Simulation summary

Ba2YInO5 (Cmc2_1) by r2SCAN meta-GGA => electron density of states mass 0.42 m_e, effective density of conduction states at 300 K 6.8e+18 per cm³, distance to the next conduction band 0.82 eV, hole mass 6.5 m_e, hole density of states mass 4.9 m_e, effective density of valence states at 300 K 2.7e+20 per cm³
VMoO2 (Pc) by r2SCAN+U => electron density of states mass 1.2 m_e, effective density of conduction states at 300 K 3.3e+19 per cm³, distance to the next conduction band of its spin 0.74 eV, hole mass 0.73 m_e, hole density of states mass 2.6 m_e, effective density of valence states at 300 K 1.1e+20 per cm³
KMgTiCl6 (C2/c) by r2SCAN+U+rVV10 => electron density of states mass 10 m_e, effective density of conduction states at 300 K 8e+20 per cm³, distance to the next conduction band of its spin 0.00 eV, distance to the conduction bottom of the other spin 0.65 eV, hole mass 9.0 m_e, hole density of states mass 7.0 m_e
K2ThTeO6 (Fm-3m) by r2SCAN meta-GGA => electron density of states mass 1.3 m_e, effective density of conduction states at 300 K 3.9e+19 per cm³, distance to the next conduction band 1.75 eV, hole mass 2.3 m_e, hole density of states mass 9.6 m_e, effective density of valence states at 300 K 7.4e+20 per cm³
CdS2O7 (cadmium pyrosulfate) (P2_1/c) by r2SCAN meta-GGA => electron density of states mass 0.66 m_e, effective density of conduction states at 300 K 1.4e+19 per cm³, distance to the next conduction band 0.50 eV, hole mass 7.2 m_e, hole density of states mass 10 m_e, effective density of valence states at 300 K 8e+20 per cm³
Li3NdHo2Se6 (C2/m) by r2SCAN meta-GGA => electron density of states mass 1.2 m_e, effective density of conduction states at 300 K 3.1e+19 per cm³, distance to the next conduction band 0.53 eV, hole mass 0.76 m_e, hole density of states mass 2.0 m_e, effective density of valence states at 300 K 7.1e+19 per cm³
BaSn(AsO4)2 (C2/m) by r2SCAN meta-GGA => electron density of states mass 0.48 m_e, effective density of conduction states at 300 K 8.3e+18 per cm³, distance to the next conduction band 2.33 eV, hole mass 2.6 m_e, hole density of states mass 3.4 m_e, effective density of valence states at 300 K 1.6e+20 per cm³
K3Al2(PO4)3 (Pna2_1) by r2SCAN meta-GGA => electron density of states mass 0.55 m_e, effective density of conduction states at 300 K 1e+19 per cm³, distance to the next conduction band 0.38 eV, hole density of states mass 22 m_e, effective density of valence states at 300 K 2.5e+21 per cm³, distance to the next valence band 0.00 eV
Nd2O2(O2) (C2/m) by r2SCAN meta-GGA => electron density of states mass 1.6 m_e, effective density of conduction states at 300 K 5e+19 per cm³, distance to the next conduction band 0.60 eV, hole mass 1.6 m_e, hole density of states mass 3.5 m_e, effective density of valence states at 300 K 1.7e+20 per cm³
AuSb2F12 (P-1) by r2SCAN+rVV10 => electron density of states mass 26 m_e, effective density of conduction states at 300 K 3.4e+21 per cm³, distance to the next conduction band of its spin 1.63 eV, hole density of states mass 22 m_e, effective density of valence states at 300 K 2.6e+21 per cm³, distance to the next valence band of its spin 0.20 eV
Cs3VCl6·4H2O (Immm) by r2SCAN+U => electron density of states mass 8.5 m_e, effective density of conduction states at 300 K 6.2e+20 per cm³, distance to the next conduction band of its spin 1.66 eV, distance to the conduction bottom of the other spin 1.26 eV, hole mass 18 m_e, hole density of states mass 12 m_e
Cs3UI2Cl6 (C2/m) by r2SCAN+U => electron density of states mass 13 m_e, effective density of conduction states at 300 K 1.1e+21 per cm³, distance to the next conduction band of its spin 0.00 eV, distance to the conduction bottom of the other spin 0.48 eV, hole mass 6.9 m_e, hole density of states mass 5.2 m_e
Ca2MnTiO6 (P21/c) by r2SCAN+U => electron density of states mass 1.4 m_e, effective density of conduction states at 300 K 4.3e+19 per cm³, distance to the next conduction band of its spin 0.17 eV, hole mass 5.2 m_e, hole density of states mass 12 m_e, effective density of valence states at 300 K 9.9e+20 per cm³
AgBrCl6 (P-1) by r2SCAN+rVV10 => electron density of states mass 1.3 m_e, effective density of conduction states at 300 K 3.6e+19 per cm³, distance to the next conduction band 0.88 eV, hole mass 2.5 m_e, hole density of states mass 5.4 m_e, effective density of valence states at 300 K 3.1e+20 per cm³
Fr4O5Te (I4) by r2SCAN+rVV10 => electron density of states mass 0.35 m_e, effective density of conduction states at 300 K 5.2e+18 per cm³, distance to the next conduction band 2.72 eV, hole mass 36 m_e, hole density of states mass 18 m_e, effective density of valence states at 300 K 1.9e+21 per cm³
RbTaI6 (F-43m) by r2SCAN+rVV10 => electron density of states mass 4.0 m_e, effective density of conduction states at 300 K 2e+20 per cm³, distance to the next conduction band 0.00 eV, hole mass 1.1 m_e, hole density of states mass 4.8 m_e, effective density of valence states at 300 K 2.7e+20 per cm³